Calculated properties

Calculations on a freestanding ($\bar{1}$11)-oriented monoclinic HfO$_{2}$ (P21/c) thin film with a thickness of 5 cation layers (with 4 H2O taken up on each face per 44 Å² cell) with PBEsol on r2SCAN+rVV10 geometries (remark: not checked against measurements; some molecules are loosely bound and turn easily; sensitive to the arrangement of H) yield an unsigned vacuum potential jump ΔV$_{vac}$ between opposite faces of 0.06 eV.
Calculations on an unsupported 8-cation-layer (110) slab cleaved from ferroelectric o-Hf$_{0.5}$Zr$_{0.5}$O$_{2}$ (Pca21) (polar axis c, Hf and Zr in alternate planes, with 1 × (O replaced by NH) on each face per 37 Å² cell) with r2SCAN+rVV10 (remark: not checked against measurements; sensitive to the arrangement of H) yield an unsigned vacuum potential jump ΔV$_{vac}$ between opposite faces of 0.01 eV and a Δ(E$_{vac}$ − E$_{VBM}$) relative to the bare film (bulk VBM, mean of the two faces) of -0.12 eV.
With LDA on r2SCAN+rVV10 geometries, we obtain for an unsupported 2-cation-layer (100) slab cleaved from ferroelectric o-ZrO$_{2}$ (Pca21) (polar axis c, with 2 H2O taken up on each face per 26 Å² cell) (remark: not checked against measurements; sensitive to the arrangement of H) an unsigned vacuum potential jump ΔV$_{vac}$ between opposite faces of 0.00 eV.
With PBEsol on r2SCAN+rVV10 geometries, we obtain for the 10-cation-layer free-standing (110) slab of NaCl-type MgO (Fm-3m) (2×2 cell, with 2 HCl taken up on each face per 50 Å² cell) (remark: not checked against measurements; sensitive to the arrangement of H) an unsigned vacuum potential jump ΔV$_{vac}$ between opposite faces of 0.00 eV.
Calculations on a substrate-free ($\bar{2}$01) film of beta-Ga$_{2}$O$_{3}$ (C2/m) made up of 6 cationic layers (indexed on a 12.2 × 3.0 × 5.8 Å cell, 2×1 cell, with 1 NH3 taken up on each face per 45 Å² cell) with LDA on r2SCAN+rVV10 geometries (remark: not checked against measurements; sensitive to the arrangement of H) yield an unsigned vacuum potential jump ΔV$_{vac}$ between opposite faces of 0.04 eV.
With LDA on r2SCAN+rVV10 geometries, we obtain for an unsupported (110) slab of rutile GeO$_{2}$ (space group P42/mnm) containing 4 cation layers (2×1 cell, with 2 × (O replaced by NH) on each face per 36 Å² cell) (remark: not checked against measurements; sensitive to the arrangement of H) an unsigned vacuum potential jump ΔV$_{vac}$ between opposite faces of 0.01 eV.
Calculations on a free-standing (101) film of 6 cation layers cut from rutile (P42/mnm) TiO2 (2×1 cell, with 2 × (O replaced by NH) on each face per 50 Å² cell) with r2SCAN+rVV10 (remark: not checked against measurements; sensitive to the arrangement of H) yield an unsigned vacuum potential jump ΔV$_{vac}$ between opposite faces of 0.01 eV and a Δ(E$_{vac}$ − E$_{VBM}$) relative to the bare film (bulk VBM, mean of the two faces) of -0.30 eV.
Calculations on a free-standing (10$\bar{1}$0)-cut membrane of corundum-structured Al$_{2}$O$_{3}$ (R$\bar{3}$c) comprising 12 cationic layers (indexed on a 4.8 × 4.8 × 13.0 Å cell, with 2 NH3 taken up on each face per 62 Å² cell) with PBEsol on r2SCAN+rVV10 geometries (remark: not checked against measurements; sensitive to the arrangement of H) yield an unsigned vacuum potential jump ΔV$_{vac}$ between opposite faces of 0.00 eV.